First-principles data

Nb₃TaTi [No. 2], neutral titanium-on-niobium antisite defect (Ti_Nb) (next to 4 Nb, 2 Ta and 2 Ti), 30-atom supercell by DFT (PBEsol) => near-Fermi-level density of states (DOS, window half-width ≈ 0.4 eV) 1.440 states/eV per atom
Sc₆Mg₂CO [No. 225], zinc-for-magnesium substitution (Zn_Mg), on 1 of 6 sublattice sites by DFT (PBEsol) => near-Fermi-level density of states (DOS, window half-width ≈ 0.4 eV) 0.923 states/eV per atom